We ran r²SCAN on Ni$_{2}$In$_{2}$Ga (P$\bar{3}$m1) and found that its bulk modulus K is 119 GPa.

When As$_{2}$S$_{11}$ (P1) is calculated with r2SCAN+D4, the bulk modulus K is 11 GPa.